Computed values

Calculations on thermal ALD of Cu on Cu(111) from Cu(hfac)2, then O2, then H2 (doses: 10 Pa for 2 s then 100 Pa for 10 s then 100 Pa for 10 s, with 5 s purges, hfac: hexafluoroacetylacetonate) with a mean-field microkinetic model on r2SCAN+rVV10//rev-vdW-DF2 (worse than guessing on published processes) (remark: this model missed its lab check; the precursor already loosens a ligand as it lands; the model has no sink for the precursor's carbon, so any that stays limits growth; saturation is unsure, as dense layers rebuild the surface; the window has gaps) yield an ALD window lower temperature limit, 50–400 °C scan of 175 °C.
With a mean-field microkinetic model on r2SCAN+rVV10//rev-vdW-DF2 (worse than guessing on published processes), we obtain for thermal ALD of rhodium on Rh(111) with [RhCl(CO)2]2 as the precursor and H2O2 as the co-reactant (doses: 10 Pa for 2 s then 100 Pa for 10 s, with 5 s purges) (remark: this model missed its lab check; the model has no sink for the precursor's carbon, so any that stays limits growth; the slab's lower magnetic state isn't used; near this end, growth may be false, as it's under a layer whose volatility is assumed) an ALD window lower temperature limit, 50–400 °C scan of 150 °C.